Calculated properties

| Formula | Symmetry | Case | Theory | Result |
|---|---|---|---|---|
| trigonal tellurium | P3₁21, no. 152 | (0001) in-plane biaxial strain of -2% | PBE+D4 | lowest ω_opt(Γ) (< 0 if imaginary) 79.12 cm^-1 |
| SiGeO₄ | Cmmm, no. 65 | lattice fixed to that of TiGeO₄ | DFT (PBE) | nearest-neighbor distance averaged over all atoms 1.900 angstrom; average nearest-neighbor distance at the 6-coordinate Si site 1.900 angstrom |